DFT results

Crystal, Space group, Theory, Remark, Energy of mixing from TaCo3Al2 and TaNi3Al2 in the P4/mmm structure [meV/atom]
tetragonal Ta₂Co₃Ni₃Al₄, "I4/mmm, No. 139", TM, doubtful: it includes the strain energy of another functional's geometry, 12.65